DFT results

[r2SCAN] cubic Ir7Rh (Fm-3m, no. 225), neutral vacant Ir site (Va_Ir) (next to 12 Ir), in the rhodium-rich limit, using a cell of 32 atoms (remark: doubtful): defect formation energy = 1.81 eV
[r2SCAN] cubic PdGeTe (P213, no. 198), neutral Pd-on-Ge antisite (Pd_Ge), 24 atoms per supercell, pure elements as reference: defect formation energy = 0.89 eV
[PET-OMat-S (machine-learned potential)] cubic Ni6BSn2 (Fm-3m, no. 225), neutral vacant Ni site (Va_Ni), 36 atoms per supercell, pure elements as reference: defect formation energy = 0.91 eV
[TM] orthorhombic HfTa3C4 (Cmmm, no. 65), neutral vacant Ta site (Va_Ta) (site 1 of 2), 32 atoms per supercell, pure elements as reference (remark: doubtful: it includes the strain energy of another functional's geometry): defect formation energy = 5.15 eV
[MACE-MPA-0 (machine-learned potential)] monoclinic Sc2AlNbO7 (Cm, no. 8), neutral Nb-on-Sc antisite (Nb_Sc), 33 atoms per supercell, pure elements as reference: defect formation energy = 3.78 eV
[HSE06] tetragonal MgLa2Pt3Zn4 (P-4m2, no. 115), neutral native Zn interstitial (Zn_i), 30 atoms per supercell, pure elements as reference (remark: doubtful: it includes the strain energy of another functional's geometry): defect formation energy = 0.92 eV
[r2SCAN+SOC] MgLa2Pt3Sn4 (P-4m2), neutral Pt vacancy (4-fold site), 30-atom cell, from the pure elements (remark: doubtful: it includes the strain energy of another functional's geometry): defect formation energy = 2.15 eV
[MACE-MPA-0 (machine-learned potential)] orthorhombic MgZnHfO4 (Imma, no. 74), neutral Zn-on-Mg antisite (Zn_Mg), 28 atoms per supercell, pure elements as reference: defect formation energy = 2.82 eV